First-principles data

Calculations on the post-reaction complex of the gas-phase protolysis TiH$_{2}$Cl$_{2}$ + H$_{2}$ → TiH$_{3}$Cl + HCl (singlet) with PBE0-D3(BJ)//ωB97X-D3(BJ) (remark: not checked against measurements) yield an enthalpy at 298 K relative to the separated reactants of 167.4 kJ/mol.